Calculated properties

compound & symmetry & system & theory & remark & result \\
\hline
Al1 Co1 O6 Os1 & P-31c & - & r2SCAN+U & - & quadrupole coupling size (Al) 0.416 MHz; highest NQR line (Al) 0.125 MHz; field gradient Vzz (Os) 13.5 ×10²¹ V/m²; field gradient's asymmetry (Os) 0.00; quadrupole coupling size (Os) 280 MHz; highest NQR line (Os) 140 MHz \\
Ag1 Ni1 Pt2 & R-3m & - & r2SCAN & - & field gradient Vzz (Pt) 8.62 ×10²¹ V/m²; field gradient's asymmetry (Pt) 0.00 \\
Ir1 Mo1 Si1 & Pnma & - & r2SCAN & - & Neel temperature 93 K; mean field temperature 163 K; Curie Weiss temperature 102 K; fastest magnon speed 21 km/s \\
B6 Zr5 & Cmmm & - & r2SCAN & - & resistivity times mean free path along worst axis 66.6 ×10⁻¹⁶ Ω m² \\
Pd1 Te4 & Pmna & - & r2SCAN+rVV10 & - & elastic constant (C44) 1.9 GPa \\
amorphous Ge0.08Sb0.57S0.35 & - & - & r2SCAN with HSE06's shift & a learned potential made the glass; this method failed a lab check: Tauc gap, between like materials & calculated Tauc gap 0.544 eV \\
Cr3 Mg2 Ni1 S8 & R-3m & - & r2SCAN with spin–orbit coupling & - & magnetic anisotropy constant -0.024 MJ/m³; magnetic anisotropy energy -0.0097 meV per magnetic atom \\
In1 Ir1 Ru1 Y2 & Imm2 & - & r2SCAN & - & field gradient Vzz (Ir) -14.4 ×10²¹ V/m²; field gradient's asymmetry (Ir) 0.44; quadrupole coupling size (Ir) 284 MHz; highest NQR line (Ir) 147 MHz \\
Bi1 Cl6 Na1 V1 & P-31c & - & r2SCAN with spin–orbit coupling & - & magnetic anisotropy constant -0.26 MJ/m³; magnetic anisotropy energy -0.37 meV per magnetic atom \\
Ca3N2 & R-3c & - & HSE06 with spin–orbit coupling & - & undoped Seebeck coefficient (a, 900 K) -745 μV/K; undoped Seebeck coefficient (c, 900 K) -784 μV/K \\
Zr2CoAg & P4/mmm & - & r2SCAN with spin–orbit coupling & - & orbital moments (spins along b, Zr) -0.007 μB \\
monolayer Bi2Se3 on Ru(11-20) & - & - & r2SCAN+rVV10 with HSE06 band edges & the sheet didn't stay whole; this method failed a lab check: a barrier's change between two contacts, against spectra & electron barrier -0.597 eV \\
Ba1 O8 Te1 V2 & P21/c & Mo_{V}, Wyckoff 4e, fractional coordinates (0.49, 0.16, 0.41), defect formation energy minimized over allowed chemical potentials & r2SCAN with HSE06 band edges & - & formation energy with Fermi level at valence band top (charge +1) -1.48 eV; formation energy with Fermi level at valence band top (charge 0) 1.17 eV; formation energy with Fermi level at valence band top (charge -1) 4.33 eV \\
monoclinic K2SnCl6 & - & negative charge carriers (e⁻) & r2SCAN with spin–orbit coupling & - & Seebeck coefficient at 300 K (doping 1e+21 per cm³) -22 μV/K \\
B2 H4 Li2 O8 & P21/c & at T = 300 K & r2SCAN+rVV10 & - & four phonon percent of heat carrying phonons scattering 21; tunnelling percent of conductivity 12 \\
Ca4NiAu & C2/c & 197Au Mössbauer spectrum & r2SCAN & - & quadrupole splitting (Au) 0.76 mm/s; field gradient Vzz (Au) 7.03 ×10²¹ V/m²; field gradient's asymmetry (Au) 0.29 \\
Ti4VZn & C2/m & - & r2SCAN with spin–orbit coupling & - & magnetic anisotropy constant 0.0051 MJ/m³; magnetic anisotropy energy 0.0031 meV per magnetic atom \\
orthorhombic BiVO4 & - & Mo_{V}, optimal growth conditions for forming the defect & r2SCAN with HSE06 band edges & further charges may be stable & formation energy with Fermi level in mid gap -0.71 eV \\
InAlP2(110) with an AuGa2 overlayer & - & - & r2SCAN & - & interface energy 0.57 J/m² \\
Co1 La3 O6 S3 W1 & P63/m & H_{i} & HSE06 & - & transition level above valence band (+1/0) 0.95 eV; transition level below conduction band (+1/0) 1.03 eV \\
pseudobrookite-type MgTi2O5 & - & Nb_{Ti}, optimal growth conditions for forming the defect & r2SCAN with HSE06 band edges & further charges may be stable & formation energy with Fermi level at valence band top (charge +1) -3.64 eV; formation energy with Fermi level at valence band top (charge 0) 0.46 eV \\
Ba3 Ge16 Ir4 & I4/mmm & - & r2SCAN & - & colour CIELAB (b*) 0.00 \\
amorphous Sb17Te83 & - & - & r2SCAN with HSE06's shift & - & calculated Tauc gap 0.707 eV; refractive index at 1550 nm 4.771 \\
Hf1 Pt2 Y2 & P4/mbm & - & r2SCAN & - & field gradient Vzz (Pt) 33.8 ×10²¹ V/m²; field gradient's asymmetry (Pt) 0.62 \\
Zr2Fe3Si & P63/mmc & - & r2SCAN with spin–orbit coupling & - & orbital moments (spins along c, Zr) -0.018 μB; orbital moments (spins along c, Fe) 0.049 μB; orbital moments (spins along c, Si) 0.001 μB; orbital moments (spins along a, Zr) -0.023 μB; orbital moments (spins along a, Fe) 0.054 μB; orbital moments (spins along a, Si) -0.003 μB \\
β-Ga2O3 & - & (V_{O}–V_{O}) defect complex & HSE06 & - & metastable transition level above valence band (+3/+2) 1.40 eV; metastable transition level below conduction band (+3/+2) 2.80 eV; metastable transition level above valence band (+2/+1) 3.45 eV; metastable transition level below conduction band (+2/+1) 0.75 eV; metastable transition level above valence band (+1/0) 2.43 eV; metastable transition level below conduction band (+1/0) 1.76 eV \\
P21212 Pd7Se4(100) on R-3m GeSb2Te4(0001) & - & - & r2SCAN+rVV10 with HSE06 band edges & this method failed a lab check: a barrier's change between two metals on one substrate & electron barrier 0.09 eV; hole barrier 0.04 eV \\
Cl3 Ir2 La6 Ru1 & C2/m & - & r2SCAN+rVV10 & - & quadrupole coupling size (Ir) 434 MHz; highest NQR line (Ir) 217 MHz \\
As4 Se8 Si1 & F-43m & Se_{Si} & HSE06 & - & transition level above valence band (0/-2) 0.72 eV; transition level below conduction band (0/-2) 0.31 eV \\
Ir2 La1 Ni1 & R-3m & - & r2SCAN & - & field gradient Vzz (Ir) -25.5 ×10²¹ V/m²; field gradient's asymmetry (Ir) 0.08; quadrupole coupling size (Ir) 504 MHz; highest NQR line (Ir) 252 MHz \\
Au2 Ba1 Te2 & I41/amd & - & r2SCAN+rVV10 & - & field gradient Vzz (Au) -43.3 ×10²¹ V/m²; field gradient's asymmetry (Au) 0.14 \\
Au1 La1 O1 Se1 & Cmme & Au-197 Mossbauer data & r2SCAN & - & quadrupole splitting (Au) -3.38 mm/s; field gradient Vzz (Au) -30.3 ×10²¹ V/m²; field gradient's asymmetry (Au) 0.56 \\